Simulation summary

fcc Rh Σ27 (1 -4 1)/(-11 -4 5) asymmetric grain boundary (θ = 35.4°) with interstitial C, MLIP stability rank 1/129 (rank 1 most stable), solute coverage 1.09 atoms/nm²
functional: RPBE
remark: not checked against measurements
segregation energy from its most stable site in bulk Rh (negative if bound): -0.98 eV